First-principles data

Calculations on Ir2Rh (space group Immm) with LDA (VWN) yield a computed bandgap of 0.00 eV.